Within RPBE + defect scattering theory, C at an interstitial site in nickel monoaluminide (Pm3̄m) (remark: not checked against measurements; another form has nearly the same energy) is found to have a specific residual resistivity (dilute limit) of 8.50 μΩ cm per at.%.

Within r2SCAN-D4//PBE0-D3(BJ), the gas-phase reaction Co(vtms)(CO)2(NO) → Co(CO)2(NO) + SiMe3(vinyl) (vtms: vinyltrimethylsilane) (remark: this method missed its lab check; the functionals disagree widely; the program warned about an electronic state) is found to have a bond dissociation enthalpy at 298 K of 147.4 kJ mol⁻¹.

A suspended 0.45 nm diameter [111]-oriented nanowire of aluminum (Fm3̄m) (7 atoms per unit cell) was studied in RPBE on rescaled r2SCAN geometries (remark: not checked against measurements), where its E − E_bulk per atom at 0 K equals 0.952 eV per atom and its excess energy per unit nominal surface area at 0 K equals 1.05 J m⁻².

A Ga atom (bonded to 4 O; to 5 O without the defect; 2.00 Å from the defect) at an O vacancy (charge 0; the missing O was bonded to 1 In and 2 Ga; nearest metals Ga at 1.4 Å, In at 1.9 Å, Ga at 2.0 Å, In at 3.5 Å and In at 3.6 Å) in amorphous In-Ga-Zn-O (In:Ga:Zn = 4:1:1) was studied in r²SCAN (remark: not checked against measurements; a learned potential made the glass; with the core hole its sign may differ), where its initial-state gallium 1s core-electron binding energy minus its mean value in the film without defects equals 0.59 eV and its initial-state gallium 1s core-electron binding energy minus that of the same atom without the defect equals 0.47 eV.

Within transition-state theory on optB88-vdW//r2SCAN+rVV10, the reaction N-H* + SiH4 → N-SiH3* + H2 on amorphous Si₃N₄, surface groups: 4.3 NH₂/nm² + 4.3 NH/nm² (lateral cell area 1.16 nm², under 10 Pa of gas) (remark: r2SCAN+rVV10 missed its lab check on sticking probabilities; its edge-sharing tetrahedra may be unusually reactive; one patch of a glass that a learned potential made; the saddle may be that of another motion; the slab has a lower form) is found to have an Arrhenius activation energy of the surface reaction starting from the adsorbed state at 250 °C of 1.48 eV, a log10 of the forward rate constant from the adsorbed state (s⁻¹) at 250 °C of -3.3, a common logarithm of the rate coefficient for the reverse process (per second) at 250 °C of -9.2 and a decadic logarithm of the reaction probability per incident molecule at 250 °C of -14.9.

Within optB88-vdW//rev-vdW-DF2, NH₂ overlayer on δ-Ni₂Si(100) with Ni termination (Miller indices for b < a < c) (simulation cell of 1.05 nm² in the surface plane) (remark: not checked against measurements) is found to have a mean formation energy per adsorbate at 1.0 per nm², against NH₃(g) and H₂(g) of -0.80 eV, a mean formation energy per adsorbate at 3.8 per nm², against NH₃(g) and H₂(g) of -0.65 eV, a mean formation energy per adsorbate at 5.7 per nm², against NH₃(g) and H₂(g) of -0.54 eV, a mean formation energy per adsorbate at 7.6 per nm², against NH₃(g) and H₂(g) of -0.39 eV and a mean formation energy per adsorbate at 9.6 per nm², against NH₃(g) and H₂(g) of -0.27 eV.

Zr on Ru's site at the basal ⟨a⟩ edge dislocation in Ru (P63/mmc) (Burgers vector 1/3⟨11-20⟩, line along ⟨1-100⟩, glide plane (0001), one defect per 9.3 Å of line) was studied in RPBE on PBEsol geometries (remark: the same calculation in r2SCAN missed its lab check in other metals), where its defect–dislocation interaction energy, with attraction counted as positive equals 1.99 eV.

The complex formed by substitutional B on the Si site and substitutional C on the Si site in α-quartz silica (charge 0, C1 symmetry, atom: the defect's B, with 3 O as neighbours) was studied in r²SCAN, where its maximum eigenvalue of the atom's 3×3 on-site Hessian block (all other atoms frozen) equals 52.9 eV/Å², its on-site force constant along the intermediate principal axis (all other atoms fixed) equals 49.5 eV/Å² and its minimum principal value of the onsite force-constant tensor Φii (all other atoms clamped) equals 13.4 eV/Å².

An In atom (neighbours O at 2.05, 2.10, 2.14, 2.16 and 2.58 Å; nearest metal Zn at 3.07 Å; 2.85 Å from the defect) at an O vacancy holding two H (charge +1; as one H on metal and a hydroxyl; the missing O was bonded to 1 In, 1 Ga and 1 Zn; nearest metals Ga at 1.7 Å, Zn at 2.0 Å, Zn at 2.9 Å, In at 3.0 Å and In at 3.6 Å) in amorphous InGaZnO4 of low density (5.24 g/cm³) was studied in r²SCAN (remark: a learned potential made the glass), where its s-orbital spin population in the atom's PAW sphere equals 0.011 electrons, its atomic p spin population (PAW sphere) equals 0.002 electrons and its nd↑ − nd↓ in the atom's PAW sphere equals 0.000 electrons.

the reaction Rh(acac)(CO)* → Rh(CO)* + acac* on Si-terminated MnP-type RhSi(011) (axes b < a < c) (acac: acetylacetonate) was studied in rev-vdW-DF2 (remark: this method missed its lab check), where its forward activation barrier from the adsorbed reactant equals 1.03 eV.

The complex formed by substitutional C on the O site and H at an interstitial site in α-alumina (charge 0, spin 1/2, about C1 symmetry, nucleus: O with 4 Al at 1.86 to 1.99 Å, 2.81 Å from the atom with the most spin) was studied in PBEsol on HSE06 geometries, where its isotropic hyperfine interaction with the oxygen-17 nucleus equals -14.1 MHz, its axial component of the ¹⁷O hyperfine tensor, (A∥ − A_iso)/2 equals -6.49 MHz, its nuclear quadrupole coupling constant of ¹⁷O equals 2.16 MHz and its Voronoi spin population of the atom equals 0.040 electrons.

The complex formed by a substitutional C dopant and C at an interstitial site in diamond cubic silicon (Fd3̄m) (charge 0, spin 1, about D2d symmetry, nucleus: Si with 4 Si at 2.34 to 2.36 Å, 3.95 Å from the atom with the most spin, mean of 4 alike) was studied in HSE06 (remark: the isotropic part lacks core polarization), where its A_iso(²⁹Si) equals 1.37 MHz and its axial spin-dipolar term b of the ²⁹Si A-tensor (A∥ = a_iso + 2b) equals -0.16 MHz.

Within r²SCAN, ordered Ga-for-Al substitution (1 per 8 Al sites) in aluminum nitride (P6₃mc) (wurtzite phase, neutral Al₇GaN₈ cell with P3m1 symmetry, under uniaxial tensile stress in the [0001] direction) is found to have a transverse strain along [21̄1̄0] at 1% tensile strain of -0.2 %, a transverse strain along [21̄1̄0] at 2.5% tensile strain of -0.4 %, a transverse strain along [21̄1̄0] at 5% tensile strain of -0.8 %, a transverse strain along [21̄1̄0] at 7.5% tensile strain of -1.0 %, a transverse strain along [21̄1̄0] at 10% tensile strain of -1.2 % and a transverse strain along [21̄1̄0] at 12.5% tensile strain of -1.3 %.

Within r²SCAN, V_O defect in the interface region of a-SiO₂ on a-InGaZnO₄, interface model 2 (3.2 Å into the amorphous InGaZnO4 from interface 1, total charge +1, reaction: H in the O vacancy → the vacancy + H on a nearby anion) (remark: one path at one site in one model; only H's modes are counted; not checked against measurements) is found to have a zero-point energy contribution to the forward reaction barrier for hydrogen (¹H) of -0.059 eV, a ZPE correction to Ea,fwd with D in place of H of -0.042 eV, a zero-point correction to the reverse barrier with hydrogen of -0.160 eV, a ZPVE correction to the reverse reaction barrier with D of -0.113 eV, a zero-point vibrational energy (ZPVE) correction to the energy of reaction, with H of 0.101 eV and a change in reaction energy due to zero-point energy, deuterated of 0.071 eV.

Within HSE06 ΔSCF on r2SCAN geometries, an O atom (of a hydroxyl; neighbours Ga at 1.87 Å (which has 4 O), In at 2.07 Å (6 O); H at 1.019 Å; 1.02 Å from the defect) at interstitial H (charge +1; as a hydroxyl; nearest metals Ga at 2.4 Å, In at 2.6 Å, In at 2.9 Å, In at 2.9 Å and In at 3.1 Å) in amorphous In-Ga-Zn oxide (In:Ga:Zn = 3:2:1) (remark: a learned potential made the glass; includes a lasting rearrangement of the glass; without the cell's charged background, about 0.2 eV higher per unit of positive charge) is found to have a ΔBE(O 1s) relative to the O mean in the defect-free film of 1.51 eV.

Within transition-state theory with Eckart tunneling on PBE0-D3(BJ)//ωB97X-D3(BJ), the addition reaction MoO₂Br₂ + N₂H₄ → MoO(NH₂NH)(OH)Br₂ in the gas phase (remark: not checked against measurements; may be far slower at low pressure) is found to have a log10 k_HPL at 100 °C (k in cm³/molecule/s) of -21.5, a log10 k_HPL at 200 °C (k in cm³/molecule/s) of -20.3, a log10 k_HPL at 300 °C (k in cm³/molecule/s) of -19.4 and a log10 k_HPL at 400 °C (k in cm³/molecule/s) of -18.7.

Within TASK on r2SCAN geometries, InGaZnO4 (R3m) with Hf on 11.1% of the Zn sites (1.4×10²¹ cm⁻³) (crystal with Ga and Zn in separate layers, periodic array of neutral dopants, at the undoped r2SCAN lattice, no spin-orbit coupling) (remark: not checked against measurements) is found to have a rigid-band Fermi level above the CBM of the pristine host at the same electron density of 1.793 eV and a rigid-band DOS at EF of the host at the same n-type carrier concentration of 3.1e+21 per eV per cm³.

Within PBE0-D3(BJ)//ωB97X-D3(BJ), the gas-phase dissociative ionization e⁻ + Ru(allyl)Br(CO) → Ru(allyl)Br⁺ + CO + 2 e⁻ (remark: not checked against measurements; a ground state's spin is unsure) is found to have a minimum energy thermochemically required for the reaction at 0 K of 9.89 eV.

The (111) surface of CuAl2 (I4/mcm) (outer planes as cut: Al/Al2/Al/Cu2 at depths of 0.0/0.6/1.2/1.4 Å, axes: 6.0 × 6.0 × 4.9 Å) was studied in rev-vdW-DF2 (remark: not checked against measurements), where its E_surf (at mid-range chemical potentials) equals 1.31 J m⁻², its E_surf (Al-poor limit) equals 1.32 J m⁻² and its E_surf (Al-rich limit) equals 1.29 J m⁻².

Within ωB97M-V//ωB97X-D3(BJ), the gas-phase dissociative electron attachment e⁻ + c-C3F6 → C3F5⁻ (SMILES F[C]1C(F)(F)C1(F)F) + F (parent molecule: hexafluorocyclopropane) (remark: not checked against measurements) is found to have a minimum energy thermochemically required for the reaction at 0 K of 2.27 eV.

Within CCSD(T) with measured sublimation enthalpies and rev-vdW-DF2's formation energy of the solid, the reaction RhH(PF3)4(g) + 2 Al(CH3)2Cl(g) → RhAl(s) + Al(CH3)Cl2(g) + 4 PF3(g) + 2 CH3(g) + CH4(g) is found to have a heat of reaction at 298 K (ΔH) of 2.72 eV.

Within PBEsol, Hf-doped anatase TiO₂ (5 Hf replacing Ti per 8 f.u.) (single SQS, zero stress, space group P2) (remark: not checked against measurements) is found to have a calculated band gap of 2.90 eV.

Within r2SCAN-D4/SMD//B3LYP-D4, the aqueous cleavage of the Si-N bond of Si(NH2)3-NH2 (a cluster model of silicon nitride) by NH2O⁻ (3 further explicit waters, etchant at 1 mol/L, associative path) (remark: this method missed its lab check) is found to have a Gibbs energy ΔG of the post-reactive complex relative to the reactants at infinite separation (25 °C) of -20.7 kJ mol⁻¹.

Interstitial H (Hᵢ) diffusion in tungsten mononitride (Pm3̄m) was studied in PBEsol on rescaled r2SCAN geometries (remark: not checked against measurements), where its 3D migration energy barrier Em without zero-point correction equals 1.69 eV and its activation energy for three-dimensional migration including r2SCAN zero-point energy equals 1.65 eV.